Calculated properties

- bare amorphous InGaZnO4, one impact of a neutral 35 eV Ar atom, incident along the normal, on a line that passes 0.86 Å from O 2.0 Å below the top and 1.02 Å from Zn 2.0 Å below the top, slab at 0 K, depths below the host's highest atom, negative above it: r2SCAN molecular dynamics (remark: one trajectory, not a mean; a learned potential made the glass) lattice kinetic energy of the slab at time 1 fs 0.00 eV, lattice kinetic energy of the slab at time 6 fs 0.00 eV, lattice kinetic energy of the slab at time 11 fs 0.00 eV, lattice kinetic energy of the slab at time 16.1 fs 0.11 eV, lattice kinetic energy of the slab at time 21.7 fs 2.68 eV, lattice kinetic energy of the slab at time 24.7 fs 7.94 eV
- clean Si0.5Ge0.5(100) p(2x2) slab with tilted dimers, one impact of a neutral 50 eV Ar atom, incident at 30° from the normal, on a line that passes 1.60 Å from Ge 1.5 Å below the top and 0.75 Å from Ge 2.9 Å below the top, slab at 0 K, depths below the host's highest atom, negative above it: r2SCAN molecular dynamics (remark: one trajectory, not a mean) lattice kinetic energy of the slab at time 0.8 fs 0.00 eV, lattice kinetic energy of the slab at time 5 fs 0.00 eV, lattice kinetic energy of the slab at time 9.2 fs 0.00 eV, lattice kinetic energy of the slab at time 13.4 fs 0.00 eV, lattice kinetic energy of the slab at time 17.7 fs 0.03 eV, lattice kinetic energy of the slab at time 22 fs 0.21 eV
- free-standing single-layer hexagonal BN, one impact of a neutral 5 eV F atom, incident along the normal, aimed at a point 0.1 Å from the highest B atom, on a line that passes 0.10 Å from B at the top and 1.38 Å from N at the top, slab at 0 K, depths below the host's highest atom, negative above it: r2SCAN molecular dynamics (remark: one trajectory, not a mean) lattice kinetic energy of the slab at time 76.8 fs 2.64 eV, lattice kinetic energy of the slab at time 118.8 fs 2.09 eV
- H-saturated Si(111) (one H per top Si) after 5.2 nm⁻² of exchange, Br replacing H, one impact of a neutral 25 eV Ar atom, incident along the normal, on a line that passes 0.73 Å from Br 2.2 Å above the top and 0.72 Å from Si at the top, slab at 0 K, depths below the host's highest atom, negative above it: r2SCAN molecular dynamics (remark: one trajectory, not a mean) lattice kinetic energy of the slab at time 1.2 fs 0.00 eV, lattice kinetic energy of the slab at time 7.1 fs 0.00 eV, lattice kinetic energy of the slab at time 13 fs 0.00 eV, lattice kinetic energy of the slab at time 19 fs 0.12 eV, lattice kinetic energy of the slab at time 26.9 fs 3.92 eV, lattice kinetic energy of the slab at time 28.5 fs 5.86 eV